First-principles data

r2SCAN run on In2Al3P3As2 [Imm2] (remark: doubtful) finished: CBM effective mass = 0.23 m₀
LDA run on PbGeI4 [C2/m], nanosheet, 4-layer slab finished: CBM effective mass = 0.22 m₀
PBEsol run on CsRbH2Br2Cl2 [C2] finished: formation enthalpy = -1.27 eV per atom
PBEsol run on Nb3Fe7CoAl [P3m1], neutral vacancy on the iron sublattice (next to 1 Co and 5 Fe), 36-atom supercell (remark: not the ground state; doubtful) finished: mean density of states in a window of roughly ±0.4 eV centred on EF = 1.114 states/eV per atom, near-EF spin polarization = 3.53 %, net μ_spin per cell = 8.346 μ_B, max. atomic spin moment ms = 1.526 μ_B
PBEsol run on Y2Pt2Bi [P4/mbm] finished: VRH shear modulus G = 37.14 GPa, aggregate Young's modulus Y (VRH) = 99.49 GPa, elastic tensor component C11 = 150.9 GPa, elastic tensor component C12 = 85.57 GPa, elastic tensor component C13 = 81.17 GPa, elastic tensor component C33 = 134.5 GPa
HSE06 run on δ-Ni5Ga3, lead dopant on a gallium site (next to 4 Ga and 8 Ni), 1 of 12 replaced finished: mean density of states in a window of roughly ±0.4 eV centred on EF = 0.338 states/eV per atom
PBEsol run on MgPd3P [P-1], neutral phosphorus on the palladium site (site 1 of 3), supercell size: 30 atoms, reference: pure elements finished: formation energy E_f = 1.26 eV
HSE06 run on Ni2B [Pnma], (001) slab, 9.3 Å thick film (remark: doubtful: it includes the strain energy of another functional's geometry) finished: specific surface energy = 2.13 J m-2
PET-MAD-S 1.6+D3(BJ) (machine-learned potential) run on InGa3Se4 [P2/m] finished: VRH shear modulus G = 17.82 GPa, aggregate Young's modulus Y (VRH) = 44.98 GPa, Poisson's ratio νH in the Hill approximation = 0.262
r2SCAN run on AlBN2 [P3m1], Si substituting for B, 1 in 9 finished: a = 2.878 Å, cell length c = 4.685 Å, mean nearest-neighbor distance dNN of the dopant site = 1.760 Å, volumetric strain based on volume per atom = 2.288 %
PET-MAD-S 1.6 (machine-learned potential) run on Fe3Sn7 [Im-3m], neutral vacancy on the iron sublattice, Sn-rich limit, 40-atom supercell finished: formation energy E_f = 1.04 eV
PBEsol run on MgBe2S3 [Cc], (010) slab, 16.4 Å thick film finished: E_vac − E_VBM = 6.12 eV
PBEsol run on Hf2Ni12P7 [P-6], Ta substituting for Hf (15-fold site), 1 in 4 finished: substitution energy E_sub = 1.51 eV
MACE-MPA-0 (machine-learned potential) run on Ti5Ni6Al [Immm], (001) slab, 6.0 Å thick film finished: specific surface energy = 1.78 J m-2
PET-OMAD-S (machine-learned potential) run on Cu4C4N4SeS3 [Cm] finished: VRH shear modulus G = 17.01 GPa, aggregate Young's modulus Y (VRH) = 45.95 GPa, highest Γ-point phonon frequency of the simulation cell = 2184 cm⁻¹, CuCNS–CuCNSe mixing energy (P63mc endmembers as reference) = 2.218 meV per atom, Poisson's ratio νH in the Hill approximation = 0.350, longitudinal sound velocity vl (polycrystalline) = 4.787 km/s
PBEsol run on MgCd2ZnS4 [R3m], (11-20) slab, 10.0 Å thick film finished: electron affinity χ = 4.03 eV
r2SCAN run on PdNb2Te6, nanosheet finished: mean density of states in a window of roughly ±0.4 eV centred on EF = 0.299 states/eV per atom
DD-RSH-CAM run on La4N2Se3 [C2/c] finished: calculated max. energy gap near EF = 2.592 eV, calculated energy gap between occupied and unoccupied states = 2.592 eV
LDA run on GaAl2N3 [I-4m2], neutral vacancy on the nitrogen sublattice (next to 4 Al), 54-atom supercell finished: net μ_spin per cell = 0.999 μ_B, max. atomic spin moment ms = 0.043 μ_B
optB86b-vdW run on LaCuO3 [Ama2], zirconium dopant on a lanthanum site, 1 of 8 replaced finished: calculated max. energy gap near EF = 0.874 eV, calculated energy gap between occupied and unoccupied states = 0.062 eV
HSE06 run on FePd3Cu [Cmcm], (001) surface, 3.9 Å film finished: work function = 4.74 eV
HSE06+D3(BJ) run on SO3 [P2_1/c], tin dopant on a sulfur site, 1 of 8 replaced finished: calculated energy gap between occupied and unoccupied states = 3.356 eV, net μ_spin per cell = 2 μ_B, max. atomic spin moment ms = 0.768 μ_B
r2SCAN run on MgBeZn2Te4 [P3m1], neutral vacancy on the tellurium sublattice (next to 3 Mg and 1 Zn), supercell size: 32 atoms, reference: pure elements finished: formation energy E_f = 3.34 eV
optB86b-vdW run on Sr2ZnGa3Al4 [P-4m2], cadmium dopant on a gallium site (4-fold site), 1 of 12 replaced (remark: doubtful: it includes the strain energy of another functional's geometry) finished: substitution energy E_sub = 0.44 eV
HISS run on Ba4CuAu2 [C2/m] finished: mean density of states in a window of roughly ±0.4 eV centred on EF = 0.642 states/eV per atom
PBEsol run on Mn3GeC [I4/mcm], oxygen dopant on a carbon site, 1 of 8 replaced (remark: doubtful) finished: substitution energy E_sub = -1.19 eV
r2SCAN run on Li6FeCl8 [Fm-3m], bromine dopant on a chlorine site (6-fold site), 6.25% Br doping (remark: doubtful: the average over energy may be far from the value at the Fermi level itself, and can even change the other way) finished: mean density of states in a window of roughly ±0.4 eV centred on EF = 0.188 states/eV per atom
r2SCAN+rVV10 run on La3Cu4P4O2 [I4/mmm], (101) surface, 3.9 Å film finished: mean density of states in a window of roughly ±0.2 eV centred on EF = 0.232 states/eV per atom
HSE06 run on MgLu2TiO6 [P2_1/c], neutral lithium interstitial, supercell size: 40 atoms, reference: pure elements (remark: doubtful: it includes the strain energy of another functional's geometry) finished: formation energy E_f = 1.17 eV
LDA run on L11 PtCu, germanium dopant on a platinum site, 1 of 16 replaced finished: mean density of states in a window of roughly ±0.4 eV centred on EF = 0.510 states/eV per atom
PBEsol run on HfTi2N2 [Immm], (100) slab, 4.6 Å thick film finished: mean density of states in a window of roughly ±0.2 eV centred on EF = 0.716 states/eV per atom
HSE06 run on Cs2MoOCl5 [I4mm], (100) surface, 3.6 Å film finished: max. atomic spin moment ms = 0.485 μ_B